First-principles data

Task: estimate the DD-RSH-CAM result for Na$_\text{i}$ in fluorite ceric oxide (remark: this charge state isn't settled).
Answer: nearest-neighbour Na–O distance, charge state +1 2.35 Å and nearest-neighbour Na–O distance, charge state 0 2.37 Å

Task: estimate the DD-RSH-CAM result for Na$_\text{i}$ in sinoite (disilicon dinitride oxide).
Answer: nearest-neighbour Na–O distance, charge state +1 2.31 Å

Q: What does HSE06 hybrid DFT give for interstitial Na in ZrSiO4 (I41/amd) (remark: this charge state isn't settled)?
A: The nearest-neighbour Na–O distance, charge state -1 is 2.04 Å.

Q: What does HSE06 hybrid DFT give for Na$_\text{Zr}$ in lead(II) zirconate (Pbam) (remark: this charge state isn't settled)?
A: The nearest-neighbour Na–O distance, charge state -1 is 2.27 Å, the displacement of Na from the lattice site in charge state -1 is 0.19 Å, the nearest-neighbour Na–O distance, charge state -3 is 2.22 Å and the displacement of Na from the lattice site in charge state -3 is 0.12 Å.

Task: estimate the r2SCAN meta-GGA result for interstitial Na in tetragonal PbTiO3 (P4mm).
Answer: nearest-neighbour Na–O distance, charge state +1 2.19 Å

Q: What does r2SCAN meta-GGA give for Na$_\text{i}$ in normal spinel magnesium aluminium oxide?
A: The nearest-neighbour Na–O distance, charge state +1 is 2.01 Å.

Task: estimate the DD-RSH-CAM result for Na$_\text{Zr}$ in zirconium(IV) oxide (P4$_2$/nmc).
Answer: nearest-neighbour Na–O distance, charge state +3 2.19 Å, displacement of Na from the lattice site in charge state +3 0.31 Å, nearest-neighbour Na–O distance, charge state +2 2.20 Å, displacement of Na from the lattice site in charge state +2 0.38 Å, nearest-neighbour Na–O distance, charge state -1 2.25 Å and displacement of Na from the lattice site in charge state -1 0.09 Å

Task: estimate the DD-RSH-CAM result for Na$_\text{i}$ in bixbyite dysprosium sesquioxide (remark: this charge state isn't settled).
Answer: nearest-neighbour Na–O distance, charge state +1 2.29 Å and nearest-neighbour Na–O distance, charge state -1 2.29 Å

Task: estimate the HSE06 hybrid DFT result for Na$_\text{i}$ in B4 zinc monoxide.
Answer: nearest-neighbour Na–O distance, charge state +1 2.14 Å

Q: What does HSE06 hybrid DFT give for Na on Ti's site in anatase TiO2 (I41/amd) (remark: this charge state isn't settled)?
A: The nearest-neighbour Na–O distance, charge state +3 is 2.01 Å, the displacement of Na from the lattice site in charge state +3 is 0.52 Å, the nearest-neighbour Na–O distance, charge state +2 is 1.95 Å, the displacement of Na from the lattice site in charge state +2 is 0.91 Å, the nearest-neighbour Na–O distance, charge state 0 is 2.02 Å and the displacement of Na from the lattice site in charge state 0 is 0.18 Å.

Q: What does DD-RSH-CAM give for Na$_\text{i}$ in LiNbO3-type lithium metatantalate (remark: this charge state isn't settled)?
A: The nearest-neighbour Na–O distance, charge state +1 is 2.16 Å and the nearest-neighbour Na–O distance, charge state 0 is 2.15 Å.

Task: estimate the r2SCAN meta-GGA result for Na$_\text{i}$ in monoclinic hafnium(IV) oxide (P2$_1$/c) (remark: this charge state isn't settled).
Answer: nearest-neighbour Na–O distance, charge state 0 2.05 Å

Task: estimate the HSE06 hybrid DFT result for Na$_\text{Ta}$ in B-ditantalum pentoxide (C2/c) (remark: this charge state isn't settled).
Answer: nearest-neighbour Na–O distance, charge state -1 2.15 Å, displacement of Na from the lattice site in charge state -1 0.28 Å, nearest-neighbour Na–O distance, charge state -4 2.12 Å and displacement of Na from the lattice site in charge state -4 0.09 Å

Task: estimate the DD-RSH-CAM result for Na$_\text{La}$ in A-type lanthanum sesquioxide (remark: this charge state isn't settled).
Answer: nearest-neighbour Na–O distance, charge state +1 2.21 Å, displacement of Na from the lattice site in charge state +1 0.53 Å, nearest-neighbour Na–O distance, charge state 0 2.26 Å, displacement of Na from the lattice site in charge state 0 0.36 Å, nearest-neighbour Na–O distance, charge state -2 2.33 Å and displacement of Na from the lattice site in charge state -2 0.17 Å

Task: estimate the r2SCAN meta-GGA result for Na$_\text{i}$ in tetragonal perovskite barium metatitanate (remark: the perfect host is probably unstable at 0 K).
Answer: nearest-neighbour Na–O distance, charge state +1 2.06 Å

Task: estimate the DD-RSH-CAM result for Na$_\text{Li}$ in ferroelectric lithium metaniobate (R3c) (remark: this charge state isn't settled).
Answer: nearest-neighbour Na–O distance, charge state +4 2.07 Å, displacement of Na from the lattice site in charge state +4 0.31 Å, nearest-neighbour Na–O distance, charge state 0 2.19 Å, displacement of Na from the lattice site in charge state 0 0.13 Å, nearest-neighbour Na–O distance, charge state -1 2.18 Å and displacement of Na from the lattice site in charge state -1 0.17 Å

Task: estimate the r2SCAN meta-GGA result for Na$_\text{Pb}$ in ordered PbZr$_{0.5}$Ti$_{0.5}$O$_3$ (R3m) (3a site, CN = 9 (O), d$_{avg}$ = 2.77 Å) (remark: this charge state isn't settled).
Answer: nearest-neighbour Na–O distance, charge state +3 2.49 Å and displacement of Na from the lattice site in charge state +3 0.12 Å

Task: estimate the HSE06 hybrid DFT result for Na on Zr's site in HfZrO4 (P-1) (an ordered alloy).
Answer: nearest-neighbour Na–O distance, charge state +1 2.05 Å, displacement of Na from the lattice site in charge state +1 0.68 Å, nearest-neighbour Na–O distance, charge state 0 2.15 Å, displacement of Na from the lattice site in charge state 0 0.28 Å, nearest-neighbour Na–O distance, charge state -1 2.19 Å and displacement of Na from the lattice site in charge state -1 0.21 Å

Task: estimate the DD-RSH-CAM result for Na$_\text{i}$ in wurtzite beryllium monoxide (remark: this charge state isn't settled).
Answer: nearest-neighbour Na–O distance, charge state -1 1.90 Å

Q: What does HSE06 hybrid DFT give for Na$_\text{i}$ in tetragonal tin(II) oxide?
A: The nearest-neighbour Na–O distance, charge state +1 is 2.34 Å.